Calculated properties

r2SCAN+rVV10 run on Ba2Cu2ZrSe5 (C2/m) finished: √⟨u²⟩ per Cartesian component for Ba at 0 K = 0.041 angstrom, √⟨u²⟩ per Cartesian component for Cu at 0 K = 0.052 angstrom, √⟨u²⟩ per Cartesian component for Zr at 0 K = 0.043 angstrom, √⟨u²⟩ per Cartesian component for Se at 0 K = 0.043 angstrom
r2SCAN+rVV10 run on MgCr2Te4 (Fd-3m) finished: √⟨u²⟩ per Cartesian component for Mg at 0 K = 0.059 angstrom, √⟨u²⟩ per Cartesian component for Cr at 0 K = 0.044 angstrom, √⟨u²⟩ per Cartesian component for Te at 0 K = 0.039 angstrom
r2SCAN+U run on Ti₂(SO₄)₃ (No. 2) finished: √⟨u²⟩ per Cartesian component for Ti at 0 K = 0.042 angstrom, √⟨u²⟩ per Cartesian component for S at 0 K = 0.042 angstrom, √⟨u²⟩ per Cartesian component for O at 0 K = 0.065 angstrom
r2SCAN+rVV10 run on SnSb₂Te₄ (No. 166) finished: √⟨u²⟩ per Cartesian component for Sn at 0 K = 0.047 angstrom, √⟨u²⟩ per Cartesian component for Sb at 0 K = 0.045 angstrom, √⟨u²⟩ per Cartesian component for Te at 0 K = 0.042 angstrom